First-principles data

amorphous In-Ga-Zn oxide (In:Ga:Zn = 3:1:1), O atom (of a hydroxyl; neighbours In at 2.12 Å (which has 5 O), In at 2.31 Å (6 O); H at 0.979 Å; 0.98 Å from the defect) at interstitial H (charge +1; as a hydroxyl; nearest metals In at 2.5 Å, Ga at 2.6 Å, In at 2.7 Å, In at 2.7 Å and In at 2.8 Å) by r²SCAN (remark: such values missed their lab check; a learned potential made the glass) → ¹⁷O quadrupolar coupling constant C_Q -5.32 MHz, η_Q 0.47
amorphous indium gallium zinc oxide with an atomic ratio of In:Ga:Zn = 5:1:3, O atom (bonded to 3 In and 1 Zn; 2.69 Å from the defect) at an O vacancy holding one H (charge +1; as H on metal; the missing O was bonded to 3 In and 1 Zn; nearest metals In at 1.9 Å, In at 2.5 Å, In at 2.5 Å, Zn at 2.6 Å and In at 3.3 Å) by r²SCAN (remark: such values missed their lab check; a learned potential made the glass; includes a lasting rearrangement of the glass) → ¹⁷O quadrupolar coupling constant C_Q 2.91 MHz, η_Q 0.87
amorphous indium gallium zinc oxide with an atomic ratio of In:Ga:Zn = 2:1:3, O atom (bonded to 1 In and 3 Zn; 3.98 Å from the defect) at an O vacancy holding two H (charge 0; as two H on metals; the missing O was bonded to 1 In and 2 Zn; nearest metals Zn at 2.2 Å, In at 2.2 Å, Zn at 2.4 Å, In at 2.9 Å and Zn at 3.2 Å) by LAK on r²SCAN geometries (remark: such values missed their lab check; a learned potential made the glass) → ¹⁷O quadrupolar coupling constant C_Q 4.16 MHz
amorphous In-Ga-Zn oxide (In:Ga:Zn = 2:1:1), O atom (neighbours Ga at 1.85 Å (which has 4 O), Zn at 1.95 Å (4 O), Zn at 2.05 Å (5 O), Zn at 2.07 Å (4 O); 2.57 Å from the defect) at interstitial H (charge -1; as H on metal; nearest metals Zn at 1.7 Å, Zn at 1.8 Å, In at 2.1 Å, In at 3.1 Å and In at 3.3 Å) by HSE06 on r²SCAN geometries (remark: such values missed their lab check; a learned potential made the glass; usually not the lowest form at this charge; the sign means little, as η is near 1) → ¹⁷O quadrupolar coupling constant C_Q -2.55 MHz, η_Q 0.90
amorphous Ga-Zn oxide (Ga:Zn = 1:1), O atom (bonded to 1 Ga and 2 Zn at 1.83 to 1.97 Å) (the lower in coupling of 2 such), defect-free, quenched sample 1 by r²SCAN with semicore states (remark: such values missed their lab check; a learned potential made the glass) → ¹⁷O quadrupolar coupling constant C_Q 3.71 MHz
amorphous In-Ga-Zn oxide (In:Ga:Zn = 3:2:1), O atom (bonded to 2 In, 1 Ga and 1 Zn; 2.83 Å from the defect) at an O vacancy holding two H (charge +2; as one H on metal and a hydroxyl; the missing O was bonded to 2 In and 1 Zn; nearest metals In at 1.9 Å, Zn at 2.3 Å, In at 2.6 Å, Ga at 2.9 Å and Ga at 3.3 Å) by LAK on r²SCAN geometries (remark: such values missed their lab check; a learned potential made the glass) → ¹⁷O quadrupolar coupling constant C_Q 2.07 MHz
amorphous In-Zn-O with In:Zn = 1:1, O atom (bonded to 4 In; 3.50 Å from the defect) at an O vacancy (charge +2; the missing O was bonded to 4 In; nearest metals In at 1.8 Å, In at 2.3 Å, In at 2.7 Å, In at 2.7 Å and In at 3.4 Å) by HSE06 on r²SCAN geometries (remark: such values missed their lab check; a learned potential made the glass; the structure isn't a minimum in HSE06; includes a lasting rearrangement of the glass) → ¹⁷O quadrupolar coupling constant C_Q -2.54 MHz
amorphous indium gallium zinc oxide with an atomic ratio of In:Ga:Zn = 1:4:1, O atom (bonded to 3 Ga at 1.84 to 1.95 Å), quenched structure 2, no defects by r²SCAN with semicore states (remark: such values missed their lab check; a learned potential made the glass) → ¹⁷O quadrupolar coupling constant C_Q 5.93 MHz